Calculated properties

* MgCdZn2O4 (I-42m, #121): r²SCAN average energy of the polar longitudinal-optic modes 67 meV
* MgInF5 (C2/c, #15): r²SCAN phonon free energy Fph(50 K) 53 meV atom⁻¹, phonon free energy Fph(100 K) 51 meV atom⁻¹, phonon free energy Fph(200 K) 39 meV atom⁻¹, phonon free energy Fph(298 K) 18 meV atom⁻¹, phonon free energy Fph(600 K) -83 meV atom⁻¹, phonon free energy Fph(1000 K) -275 meV atom⁻¹
* Ag2SnSiS4 (Pmn21, #31): r²SCAN (remark: signs depend on the cell's orientation) r51 (ionic) 3.83 pm/V, r13 (ionic) 0.90 pm/V, r42 (ionic) 0.88 pm/V, r23 (ionic) 0.17 pm/V, r33 (ionic) 1.61 pm/V
* MgSc2SnO6 (R3, #146), free holes: r2SCAN + spin-orbit coupling Seebeck coefficient S at T = 600 K and doping concentration 1e+18 cm⁻³ 877 μV K⁻¹, Seebeck coefficient S at T = 600 K and doping concentration 1e+19 cm⁻³ 678 μV K⁻¹, Seebeck coefficient S at T = 600 K and doping concentration 1e+20 cm⁻³ 480 μV K⁻¹, Seebeck coefficient S at T = 600 K and doping concentration 1e+21 cm⁻³ 281 μV K⁻¹